Simulation summary

BeO (I4/m)
functional: DFT-r2SCAN
formation energy: -2.87 eV atom⁻¹
expt.: BeO (P63mc): formation enthalpy -611 kJ/mol (from combustion enthalpy of the element)

Rb2SrCd2O4 (C2/m)
functional: DFT-r2SCAN
formation energy: -1.64 eV atom⁻¹

Co₂SnTh₂ (Immm)
functional: DFT-r2SCAN
formation energy: -0.32 eV atom⁻¹

OF2 (Pnma)
functional: rev-vdW-DF2
formation energy: -0.04 eV atom⁻¹

CO₄Th (Pmm2)
functional: r²SCAN+rVV10
formation energy: -2.77 eV atom⁻¹

β-brass (CuZn) (Pm-3m)
functional: r²SCAN+rVV10
formation energy: -0.11 eV atom⁻¹
expt.: formation enthalpy -23 kJ/mol

Cl₆Na₂RbTb (R3)
functional: DFT-PBEsol
formation energy: -2.09 eV atom⁻¹

AgNO₃ (R3c)
functional: r²SCAN+rVV10
formation energy: -0.34 eV atom⁻¹
expt.: AgNO3 (Pbca): formation enthalpy -124.39 kJ/mol (298.15 K)

BGa₃O₆ (Cm)
functional: DFT-r2SCAN
formation energy: -2.17 eV atom⁻¹

Nb₃S₆Sb (P6₃/mcm)
functional: DFT-r2SCAN
formation energy: -1.10 eV atom⁻¹

RbHTe (P4mm)
functional: DFT-r2SCAN
formation energy: -0.61 eV atom⁻¹

Li₄Pt₃Si (R32)
functional: r²SCAN+rVV10
formation energy: -0.71 eV atom⁻¹